DFT results

CdZnS2 (space group No. 115) was studied in DD-r2SCANH with spin-orbit coupling, where its excess of the least direct gap over the band gap by DD-r2SCANH equals 0.00 eV.
PuAl2Ge (space group No. 123) was studied in r²SCAN, where its bulk modulus equals 82 GPa.